First-principles data

Formula, Space group, Case, Functional, Substitution energy [eV]
Ni5CoGe2, No. 55, "Si_Ge, site fraction 1/8", PBEsol, -0.7
Al5ScN6, No. 156, "In_Al (site 1 of 5), site fraction 1/20", PBEsol, 3.3